Simulation summary

compound, symmetry, method, density [g/cc], signed distance to the hull of all other phases (positive above) [meV per atom], total density of states (TDOS) at E_F [per eV per atom]
Y4V3SiO16, C222, r²SCAN+U, 4.17, 48, 0.10